DFT results

According to r2SCAN, the (2 0 1) surface of cubic MnGe (manganese monogermanide) (P2$_{1}$3, #198) has a surface formation energy of 1.04 J/m².